orthorhombic MoWTaHf [Cmm2, orthorhombic] by DFT (PBEsol) => bulk modulus 211 GPa
trigonal AuGeSb [P3m1, trigonal] by PET-OMat-S (machine-learned potential) (remark: doubtful: it relaxed to a cell whose proportions differ from the given one's by over 8%) => bulk modulus 32 GPa